* LaAuSb (space group P63/mmc), Cd at the Sb position, 1 in 12: HSE06 substitution energy 1.7 eV
* Ba5Bi2OTe (space group P4/mmm), I at the Te position, 1 in 4: PET-OMat-S (machine-learned potential) substitution energy 0.3 eV
* Y2Sc4Sn3O2 (space group I4/mmm), Ge substituting for Sn (8-fold site), 1 in 9: r2SCAN substitution energy -0.6 eV
* YCoGe (space group P4/nmm), Ce at the Y position, 1 in 8: MACE-MPA-0 (machine-learned potential) substitution energy 0.2 eV
* Si8Ge3Sn5 (space group P1), As substituting for Sn (next to 1 Ge and 3 Si), 1 in 10: r2SCAN (remark: doubtful) substitution energy 0.5 eV
* rocksalt ZrC (space group Fm-3m), Rh at the Zr position, 1 in 16: r2SCAN+SOC substitution energy 4.7 eV
* CaMg2Au2 (space group P2/m), Ag at the Au position, 1 in 12: r2SCAN+rVV10 substitution energy 1.0 eV
* ordered Cd0.5Zn0.5S0.25Se0.75 (space group Amm2), Bi at the Se position (site 2 of 2), 1 in 12: r2SCAN substitution energy 2.9 eV
* Zr3Pd2Al (space group P4/mmm), Ta at the Zr position (next to 4 Al, 4 Pd and 4 Zr), 1 in 12: vdW-DF3-opt2 (remark: doubtful: it includes the strain energy of another functional's geometry) substitution energy 0.8 eV
* Ba3MnSb2O9 (space group P-3m1), Mo substituting for Sb, 1 in 4: PBEsol substitution energy -1.7 eV
* InAlS2 (space group C2/m), I substituting for S (2-fold site), 1 in 16: optB86b-vdW (remark: doubtful: it includes the strain energy of another functional's geometry) substitution energy 0.5 eV
* Au3In4Bi3 (space group P3m1), Zn at the Au position (next to 3 Au and 4 In), 1 in 9: HSE06 substitution energy 0.2 eV
* Ti2ZnN (space group P63/mmc), Ir at the Zn position, 1 in 8: r2SCAN+SOC (remark: doubtful: it includes the strain energy of another functional's geometry) substitution energy -0.5 eV
* 2H-WSe2, Cr at the W position, 1 in 8: rVV10 substitution energy 0.3 eV
* PdAl2 (space group Fm-3m), Mo at the Al position, 1 in 32: PET-OMAD-S (machine-learned potential) substitution energy 2.6 eV
* wolframite-type GaTaO4, Bi at the Ta position, 1 in 8: PBEsol substitution energy 7.5 eV
* ScZrIn (space group P63/mmc), Sn at the In position, 1 in 12: HSE06 (remark: doubtful: the cells may differ in a second way, such as a distortion that only some of them made, so their differences needn't come from the stated change) substitution energy -0.9 eV
* Co3Ni (space group I4/mmm), Zn at the Co position (site 2 of 2), 1 in 24: PBEsol substitution energy -0.1 eV
* YRu2Ga2C (space group P4/mmm), Fe at the Ru position, 1 in 8: PBEsol substitution energy 0.2 eV
* Mn2Pd4SnSb (space group R-3m), Cd at the Sb position, 1 in 4: PBEsol substitution energy -0.1 eV
* Ba3Sr4O7 (space group Immm), Ca at the Sr position (site 2 of 2), 1 in 8: HSE06 substitution energy 0.0 eV
* PtAu2 (space group I4/mmm), Fe at the Pt position, 1 in 9: r2SCAN+rVV10 (remark: doubtful) substitution energy -0.1 eV
* NiAs-type BaO (space group P63/mmc), Ca at the Ba position, 1 in 18: SCAN+rVV10 (remark: doubtful: it includes the strain energy of another functional's geometry) substitution energy 0.0 eV
* Y6ZnGeN8 (space group P-42m), Al at the Ge position, 1 in 4: r2SCAN+D3(BJ) (remark: doubtful: it includes the strain energy of another functional's geometry) substitution energy -1.1 eV